r²SCAN with semicore states run on low-density non-crystalline InGaZnO4 (mass density 4.75 g/cm³), O atom (bonded to 1 In, 1 Ga and 1 Zn at 1.86 to 2.21 Å), defect-free, quenched sample 8 (remark: such values missed their lab check; a learned potential made the glass) finished: ¹⁷O quadrupolar coupling constant C_Q = 5.87 MHz
HSE06 run on hexagonal boron nitride, Si dopant on a N site, with the pure elements as reservoirs (remark: not checked against measurements) finished: defect formation energy at mid-gap = 9.27 eV, stable charge state q at midgap EF = 0.00 e, defect formation energy ΔHD,q (q = +3, EF = EV) = 6.51 eV, defect formation energy ΔHD,q (q = +1, EF = EV) = 7.16 eV, defect formation energy ΔHD,q (q = 0, EF = EV) = 9.27 eV, defect formation energy ΔHD,q (q = -1, EF = EV) = 12.22 eV
HSE06-D3(BJ)//r²SCAN+rVV10 run on amorphous Si3N4 with 4.3 NH2 and 4.3 NH per nm², reaction Mo(CO)6 → Mo(CO)5* + CO at a full inhibitor layer of acetylacetone (enol) (bound by Hacac + NH2* → C5H7O2* + NH3; 3.4 per nm²), less one molecule per cell,, 1.16 nm² cell (remark: not checked against measurements; its edge-sharing tetrahedra may be unusually reactive; one patch of a glass that a learned potential made; the slab has a lower form) finished: ΔEr for forming the adsorbed products from the non-interacting reactants = 1.03 eV, overall energy change of reaction from isolated reactants to isolated products = 1.16 eV
transition-state theory on rev-vdW-DF2//r²SCAN+rVV10 run on amorphous SiO2 with a free OH coverage of 1.4 per nm², ligand transfer O* + NbF5 → O-NbF4* + F*, which hands F to a top Si atom (originally bonded to 4 O), 1.45 nm² cell (remark: not checked against measurements; a lower path may exist; one patch of a glass that a learned potential made; the site is in a strained three-membered ring; the surface is metastable, as it has a lower form) finished: base-10 logarithm of the forward rate per unoccupied site in s⁻¹, from the gas at 1 Torr, 150 °C = -5.6, base-10 logarithm of the forward rate per unoccupied site in s⁻¹, from the gas at 1 Torr, 250 °C = -4.8, base-10 logarithm of the forward rate per unoccupied site in s⁻¹, from the gas at 1 Torr, 350 °C = -4.2, log10 of the surface reaction rate constant in s⁻¹ at 150 °C, from the adsorbed state = -1.8, log10 of the surface reaction rate constant in s⁻¹ at 250 °C, from the adsorbed state = 0.7, log10 of the surface reaction rate constant in s⁻¹ at 350 °C, from the adsorbed state = 2.4
rev-vdW-DF2 with HSE06 band edges run on cubic scandium oxide [Ia-3, #206], H dopant on an O site, with the pure elements as reservoirs (remark: not checked against measurements) finished: defect formation energy at mid-gap = 4.24 eV, stable charge state q at midgap EF = 1 e
harmonic transition-state theory on RPBE//rev-vdW-DF2 run on SiCl2N(C(CH3)(NCH3))(CH3)* → Me-amd* + SiCl2* on the Ni/Si-terminated NiSi(111) surface, Me-amd: N,N'-dimethylacetamidinate finished: log10 of the forward rate coefficient in s⁻¹ at 200 °C = 8.6, log10 of the forward rate coefficient in s⁻¹ at 300 °C = 9.6, log10 of the forward rate coefficient in s⁻¹ at 400 °C = 10.2, log₁₀(k_−1/s⁻¹), reverse step, per site with θ = 1 for each reacting adsorbate, T = 300 °C = 1.4
DLPNO-CCSD(T)/CBS//B3LYP-D4 plus ωB97M-V/SMD solvation with no outer waters and a literature proton hydration energy run on [Ru(NH3)4(H2O)2]2+ = [Ru(NH3)4(OH)(H2O)]+ + H+ (aqueous) (remark: the same calculation in ωB97M-V/SMD missed its lab check; the method's mean absolute error on like measurements is 4.4 log units) finished: acid dissociation exponent at 25 °C = 15.2
transition-state theory on r²SCAN+rVV10 (no better than guessing on published processes) run on adsorbate-free TiN(100) paired with non-crystalline HfO2 bearing 6.7 OH per square nanometre, initial uptake of MoO2Cl2 after the inhibitor pyridine (100 Pa; a layer with a one-molecule gap in each cell wherever it stays), precursor at 10 Pa (remark: this method missed its lab check on sticking probabilities; first steps on ideal surfaces, not a film's selectivity; one patch of a glass that a learned potential made; the limits are for a further step that takes 1 s or no time; this approach missed its lab check on selectivity; uptake on TiN(100) is rough) finished: lower limit of log10 of the uptake rate on TiN(100) over that on HfO2 at 400 °C = -3.2, lower limit of log10 of the uptake rate on TiN(100) over that on HfO2 at 550 °C = -5.9, upper limit of log10 of the uptake rate on TiN(100) over that on HfO2 at 400 °C = 0.0, upper limit of log10 of the uptake rate on TiN(100) over that on HfO2 at 550 °C = 0.0
r2SCAN run on indium zinc oxide (amorphous, 1 In per 3 Zn), O atom (bonded to 1 In and 3 Zn; 3.58 Å from the defect) at an O vacancy (charge +2; the missing O was bonded to 4 Zn; nearest metals Zn at 2.4 Å, Zn at 2.5 Å, Zn at 2.5 Å, Zn at 2.6 Å and Zn at 2.8 Å) (remark: such values missed their lab check; a learned potential made the glass) finished: ¹⁷O quadrupolar coupling constant C_Q = 3.01 MHz, electric field gradient asymmetry parameter = 0.43
r2SCAN run on oxygen-deficient, lanthanum-doped ZrO2 in the polar Pca21 structure (compensating vacancies on 1.56% of O sites, dopants on 6.25% of cation sites and filling adjacent cation layers one by one along the c axis), stress-free, Zr30La2O63 cell, uniform polarization reversal with oxygen crossing the cation planes, through Pbcm (remark: not checked against measurements) finished: transition-state energy for polarization switching, relative to the initial polar state = 120.1 meV per formula unit, energy of the switched state referenced to the as-built state, dopants staying on the same sites = 0.9 meV per formula unit, half of the polarisation reversal 2P_s along the c-axis = 62.8 μC cm⁻²
r²SCAN+rVV10 run on Ru(0001), with a quarter layer of O in hcp hollows (2×2), etch step *Ru + *OH + HBr(g) → *Ru-Br + H2O(g) (HBr turning OH into H2O; once the site has reacted with 1 HBr), 1.01 nm² cell (remark: not checked against measurements; other bonds change too; the reference surface relaxed to a lower form) finished: ΔEr from isolated reactants to desorbed products = -1.32 eV
r²SCAN+rVV10//rev-vdW-DF2 run on C5H5 overlayer on Si-terminated NbSi2(10-12), 2.05 nm² cell (remark: not checked against measurements) finished: average formation energy per adsorbate with respect to CH4 and H2 gases, 3.9 adsorbates/nm² = 6.16 eV, average formation energy per adsorbate with respect to CH4 and H2 gases, 4.4 adsorbates/nm² = 6.37 eV, average formation energy per adsorbate with respect to CH4 and H2 gases, 5.9 adsorbates/nm² = 6.77 eV
binary-encounter-Bethe (BEB) theory on Hartree-Fock orbitals with an ωB97M-V threshold run on gaseous BMe2, name: dimethylboron (remark: not checked against measurements) finished: Maxwellian-averaged ionization rate coefficient at an electron temperature of 2 eV = 5.2e-16 m³/s, Maxwellian-averaged ionization rate coefficient at an electron temperature of 3 eV = 2.7e-15 m³/s, Maxwellian-averaged ionization rate coefficient at an electron temperature of 5 eV = 1.3e-14 m³/s, Maxwellian-averaged ionization rate coefficient at an electron temperature of 10 eV = 6e-14 m³/s
PBE0-D3(BJ)/SMD//B3LYP-D4 with no outer waters run on the aqueous equilibrium [Sr(H2O)9]²⁺ + C6H4O2²⁻ ⇌ [Sr(C6H4O2)(H2O)6] + 3 H2O, ligand, in any protonation state: catecholate (remark: the same calculation in ωB97M-V/SMD missed its lab check; the method's mean absolute error on like measurements is 8.8 log units) finished: common logarithm of the equilibrium binding constant at 25 °C = 14.3
r²SCAN-D4//ωB97X-D3(BJ) run on the gas-phase dissociation Fe(C2H4)(CO)4 → Fe(C2H4)(CO)3 + CO (remark: not checked against measurements; the double hybrid and the other functionals disagree; a ground state's spin is unsure) finished: bond dissociation energy at 0 K = 1.74 eV
HSE06 on r²SCAN+rVV10 geometries run on Zn+Si co-substituted Al0.75Sc0.25N in the zinc blende structure (cation site fractions: Zn 8.33%, Si 8.33%), stress-free, one quasi-random Al28Sc12Si4Zn4N48 cell (remark: not checked against measurements) finished: total energy relative to the wurtzite structure = 101.1 meV per formula unit
RPBE run on Mo Σ5 (001) twist GB (bcc) with Cu, one solute atom per 0.99 nm² (remark: only its sign in r2SCAN was checked against measurements) finished: Δ(2γ_int) per solute atom in the Rice-Wang model, solute at its most stable site on either fracture surface (negative = embrittling) = -0.91 eV
optB88-vdW//r²SCAN+rVV10 run on bare Si(100), with buckled dimers (p(2×2)), reaction PH2(tBu) → PH(tBu)* + H* (PH2(tBu) = (tert-butyl)phosphine), 1.18 nm² cell (remark: not checked against measurements) finished: E(adsorbed products) − E(separated reactants), with the surface annealed = -2.12 eV
HSE06 run on a vacancy of S beside a vacancy of S in the same plane in free-standing monolayer 1T-HfS2 (remark: a further charge may be stable) finished: most stable charge state for EF at midgap = 2 e, most positive stable charge state = 2 e, lowest stable charge state = 0.00 e
r²SCAN-D4//ωB97X-D3(BJ) run on TaH2Cl⁺ formation from gas-phase TaH2Cl2 (e⁻ + TaH2Cl2 → TaH2Cl⁺ + Cl + 2e⁻) (remark: not checked against measurements) finished: thermodynamic threshold energy at 0 K = 12.82 eV
RPBE//rev-vdW-DF2 run on N2 adsorbed on Si-terminated ZrSi2(021) (axes c < a < b) (remark: the same calculation in rev-vdW-DF2 missed its lab check) finished: adsorption energy E_ads (negative = bound) = 0.03 eV, formation energy with NH3(g) and H2(g) as reference states = 1.64 eV
PBEsol run on Pca2₁ ZrO2 with 6.25% Y on cation sites, compensated by vacancies on 1.56% of O sites, (111) film at -3% biaxial strain, one quasi-random Zr30Y2O63 cell, uniform polarization reversal with the polar and spacer layers swapping roles (remark: not checked against measurements) finished: transition-state energy for polarization switching, relative to the initial polar state = 27.6 meV per formula unit, energy of the switched state referenced to the as-built state, dopants staying on the same sites = 21.4 meV per formula unit, half of the polarisation reversal 2P_s along the c-axis = 53.1 μC cm⁻²
scalar-relativistic r²SCAN run on K–Kr pair (neutral atoms, isolated), lowest electronic state found, spin-unrestricted finished: net number of unpaired electrons at 0.25 Å = 1, net number of unpaired electrons at 0.3 Å = 1, net number of unpaired electrons at 0.35 Å = 1, net number of unpaired electrons at 0.4 Å = 1, net number of unpaired electrons at 0.45 Å = 1, net number of unpaired electrons at 0.5 Å = 1
r²SCAN-D4//ωB97X-D3(BJ) run on gas-phase dissociative ionization e⁻ + SnMe2(SiH3) → SnMe(SiH3)⁺ (rearranged) + CH3 + 2 e⁻ (remark: not checked against measurements) finished: thermodynamic threshold energy at 0 K = 8.84 eV
RPBE//r²SCAN+rVV10 run on TiN(111) with θ(O) = 1 at the next N sites and θ(H) = 1/3 on top of the O, reaction OH* + AcOH → OAc* + H2O (AcOH = acetic acid), 0.93 nm² cell (remark: not checked against measurements) finished: ΔEr for forming the adsorbed products from the non-interacting reactants = 0.25 eV, overall energy change of reaction from isolated reactants to isolated products = 0.60 eV, gaseous product desorption energy = 0.35 eV
rev-vdW-DF2 run on CH adlayer on the Pt(111) surface, 1.29 nm² cell (remark: lies above a mixture of thinner and denser layers in rev-vdW-DF2) finished: work function at an adsorbate density of 13.2 nm⁻² = 3.30 eV, q_Bader per adsorbate (average, 13.2 nm⁻²) = -0.20 e
r2SCAN run on amorphous Ga2O3, Ga atom (neighbours O at 1.78, 1.84, 1.85 and 1.86 Å; nearest metal Ga at 2.80 Å; 2.35 Å from the defect) at an O vacancy (charge +2; the missing O was bonded to 3 Ga; nearest metals Ga at 2.2 Å, Ga at 2.4 Å, Ga at 2.7 Å, Ga at 3.4 Å and Ga at 3.5 Å) (remark: such values missed their lab check; a learned potential made the glass; the sign means little, as η is near 1) finished: ⁷¹Ga C_Q = 18.7 MHz, electric field gradient asymmetry parameter = 0.89
r2SCAN run on wurtzite aluminum nitride [P63mc, #186], Tc dopant on an Al site, in its lowest form at each charge (remark: not checked against measurements) finished: transition level ε(+/0) measured from the VBM = 2.40 eV, pressure coefficient of ε(+1/0) − EV = 0 meV/GPa, pressure dependence of the (+1/0) level depth below EC, d(EC − ET)/dP = 42 meV/GPa
DD-PBE0 on HSE06 geometries run on hexagonal lanthanum oxide, C dopant on an O site, charge -1, spin 1/2, on the O site with 6 La at a mean 2.73 Å, about D3d symmetry, nucleus: La with 6 O at 2.39 to 2.78 Å and 1 C at 2.73 Å, 2.73 Å from the atom with the most spin, mean of 6 alike (remark: the isotropic part lacks core polarization) finished: isotropic part of the ¹³⁹La hyperfine tensor = 43.7 MHz, b(¹³⁹La) (A∥ = a_iso + 2b) = 14.8 MHz
rev-vdW-DF2 run on Al(CH3CH(CH3)O)(N(CH3)2)2 adsorbed on Al-terminated Al3Ti(110) finished: ΔZPE of adsorption = 0.06 eV, adsorbate net charge from Bader charge analysis = -1.26 e, adsorption-induced work function change at a coverage of one adsorbate per 1.87 nm² = -0.85 eV, highest harmonic wavenumber of the adsorbate = 3037 1/cm
rev-vdW-DF2//r²SCAN+rVV10 run on Ge(100)-(2×1), with one H on each dimer atom, reaction Ge-H* + GeCl4 → Ge-GeCl3* + HCl, 1.28 nm² cell (remark: not checked against measurements) finished: overall energy change of reaction from isolated reactants to isolated products = -0.55 eV
CCSD(T)//ωB97X-D3(BJ) run on gas-phase ion-pair formation e⁻ + SiCl2(NMe2) → SiCl2⁻ + NMe2⁺ + e⁻ (remark: not checked against measurements; a ground state's spin is unsure; the ion is taken intact, though it has a lower isomer) finished: thermodynamic threshold energy at 0 K = 10.06 eV